* 2H-NbSe$_{2}$, S on the Se site, substitution level 1/16: GFN1-xTB (tight binding) (remark: doubtful: the cells may differ in a second way, such as a distortion that only some of them made, so their differences needn't come from the stated change) density of states within about 0.4 eV of the Fermi energy 1.116 states/eV per atom
* tetragonal Ti$_{5}$Al$_{11}$ (space group P4mm): PBEsol density of states within about 0.4 eV of the Fermi energy 0.473 states/eV per atom
* tetragonal V$_{2}$MoSi (space group P4$_{2}$/mmc): rev-vdW-DF2 density of states within about 0.4 eV of the Fermi energy 0.839 states/eV per atom
* tetragonal HfAuAg (space group P4/nmm), Ga on the Au site, substitution level 1/8: MS-B86bl density of states within about 0.4 eV of the Fermi energy 0.416 states/eV per atom
* tetragonal BaAg$_{2}$Sn$_{2}$ (space group I4/mmm), Rb on the Ba site, substitution level 1/5: HSEsol density of states within about 0.4 eV of the Fermi energy 0.344 states/eV per atom
* tetragonal Au$_{4}$Zn$_{3}$In (space group P4/mmm), neutral vacancy on the Zn sublattice (site 2 of 3), 32-atom simulation cell: PBEsol density of states within about 0.4 eV of the Fermi energy 0.276 states/eV per atom
* cubic ScIrNiIn (space group F-43m), neutral vacancy on the Ni sublattice, 32-atom simulation cell: optB88-vdW density of states within about 0.4 eV of the Fermi energy 0.568 states/eV per atom
* ZrTiGeSi3 (space group C2221), neutral Zr-on-Si antisite (14-fold site), 36-atom cell: HSE06 density of states within about 0.4 eV of the Fermi energy 0.324 states/eV per atom
* L10 VIr (space group P4/mmm), Al on the Ir site, substitution level 1/16: PBEsol density of states within about 0.4 eV of the Fermi energy 0.961 states/eV per atom
* tetragonal AgCuPS$_{4}$ (space group I-4): HISS density of states within about 0.4 eV of the Fermi energy 0.471 states/eV per atom
* Ti6Al7 (space group R-3m), Zn substituting for Al (6-fold site), 1 in 28: r²SCAN density of states within about 0.4 eV of the Fermi energy 0.591 states/eV per atom
* IrRhGa8Al2 (space group I422): OFR2 density of states within about 0.4 eV of the Fermi energy 0.361 states/eV per atom, ΔH$_{mix}$ relative to IrGa$_{4}$Al (I4/mcm) and RhGa$_{4}$Al (I4/mcm) -0.515 meV/atom
* cubic PtZn$_{7}$ (space group Fm-3m), Pd on the Pt site, dopant: Pd, 12.5%: r²SCAN (remark: doubtful) density of states within about 0.4 eV of the Fermi energy 0.223 states/eV per atom
* A15 Cr$_{3}$Ir: rev-vdW-DF2 density of states within about 0.4 eV of the Fermi energy 1.406 states/eV per atom
* orthorhombic YPdGa$_{2}$ (space group Cmcm), neutral Y-on-Pd antisite, 32-atom simulation cell: HSE06 density of states within about 0.4 eV of the Fermi energy 0.340 states/eV per atom
* Ca4Pd2N (space group I4/mmm): optPBE-vdW density of states within about 0.4 eV of the Fermi energy 0.438 states/eV per atom